Simulation summary

Q: What does DFT-LDA give for ZrHf2Se3S3 (space group Cm, #8) (remark: doubtful: it includes the strain energy of another functional's geometry)?
A: The ΔH_mix relative to ZrHf2Se6 (P-31m) and ZrHf2S6 (P-31m) is 2.118 meV/atom.